DFT results

r²SCAN+rVV10 gives I4/mmm TiAl3(112) on P63mc GaN(10-10), fit 2 (remark: this method failed a lab check: work of separation) an ideal work of separation (W_sep) of 2.42 J m-2.
r²SCAN+rVV10 predicts that the K3Sb (0001)/LiI (100) interface has an ideal work of separation (W_sep) of 0.162 J m-2, a smallest cross-interface atomic separation of 3.51 Å and an interface dipole Δ of -0.0149 eV.
r²SCAN+rVV10 gives Fm-3m BaO(100) on P21/c Ba2TiO4(001) an ideal work of separation (W_sep) of 0.616 J m-2, a smallest cross-interface atomic separation of 2.57 Å and an interface dipole Δ of 0.198 eV.
r²SCAN+rVV10 predicts that the ZnF2 (110)/Lu2SiO5 (10-1) interface has an ideal work of separation (W_sep) of 1.17 J m-2, a smallest cross-interface atomic separation of 1.99 Å and an interface dipole Δ of 0.892 eV.
r²SCAN+rVV10 gives P41212 TeO2(101) on P42/mnm MgSb2O6(100) an ideal work of separation (W_sep) of 0.798 J m-2, a smallest cross-interface atomic separation of 1.97 Å and an interface dipole Δ of -0.631 eV.
r²SCAN+rVV10 predicts that the LiBr (110)/Mg2Sn (110) interface has an ideal work of separation (W_sep) of 0.413 J m-2, a smallest cross-interface atomic separation of 2.65 Å and an interface dipole Δ of -1.04 eV.
r²SCAN+rVV10 gives the Hf (0001)/tetragonal zirconia-type HfO2 (101) interface (remark: this method failed a lab check: a work of adhesion's change between two substrates) a separation work of 2.28 J m-2, a work of adhesion (limited to the metal's work of cohesion) of 2.28 J m-2 and a contact angle (CA) of 86.9 degrees.
r²SCAN+rVV10 gives the CuBr (110)/CuGaS2 (101) interface an ideal work of separation (W_sep) of 0.713 J m-2, a smallest cross-interface atomic separation of 2.18 Å and an interface dipole Δ of 0.184 eV.
r²SCAN+rVV10 gives Fm-3m NaCl(110) on Pnma CaZrO3(100), fit 3 an ideal work of separation (W_sep) of 0.982 J m-2, a smallest cross-interface atomic separation of 2.15 Å and an interface dipole Δ of -0.997 eV.
r²SCAN+rVV10 predicts that the rock-salt NbN (100)/NiB (010) interface has an ideal work of separation (W_sep) of 2.08 J m-2, a smallest cross-interface atomic separation of 2.03 Å and a work function of NbN minus that of NiB of -1.94 eV.
r²SCAN+rVV10 gives the KCl (100)/CaGeN2 (100) interface an ideal work of separation (W_sep) of 0.573 J m-2, a smallest cross-interface atomic separation of 2.64 Å and an interface dipole Δ of -1.14 eV.
r²SCAN+rVV10 gives the Ti (10-10)/TiO2 (100) (P42/mnm) interface (remark: this method failed a lab check: work of separation) an ideal work of separation (W_sep) of 4.20 J m-2.